First-principles data

Ti2MoSi6 (C222), (001) surface, 19.6 Å film
functional: GGA-PBE
density of states N(E) averaged over approximately E<sub>F</sub> ± 0.2 eV: 0.497 states/eV per atom

Pt<sub>2</sub>GeSi (Pmn2<sub>1</sub>)
functional: GGA-PBEsol
volume: 16 Å³/atom

NiAgSrAs<sub>2</sub> (I-4m2), neutral As-site vacancy (VAs), +2% biaxial strain in the (001) plane, 25-atom supercell
functional: GGA-PBE
density of states N(E) averaged over approximately E<sub>F</sub> ± 0.4 eV: 0.509 states/eV per atom

NbHfN<sub>2</sub> (P-6m2), W substituting for Nb (WNb), 25% W substitution
functional: GGA-PBE
density of states N(E) averaged over approximately E<sub>F</sub> ± 0.4 eV: 0.354 states/eV per atom

Ta(1 1 0) slab (Im-3m), 13.9 Å thick film
functional: GGA-PBE
surface energy: 2.3 J/m²
experiment: Ta (Im-3m): mean surface energy 2.5 J/m² (at the melting point)

Ag(1 0 0) slab (C2/m), 8.8 Å thick film
functional: GGA-PBE
density of states N(E) averaged over approximately E<sub>F</sub> ± 0.2 eV: 0.332 states/eV per atom

EuZn₂P₂ (P3̄m1), (112̄0)-oriented surface, 8.0-Å-thick slab
functional: GGA-PBEsol
surface energy: 0.9 J/m²

NiAs-type SnAu(10-10) slab, 11.5 Å thick film
functional: GGA-PBE
density of states N(E) averaged over approximately E<sub>F</sub> ± 0.2 eV: 0.528 states/eV per atom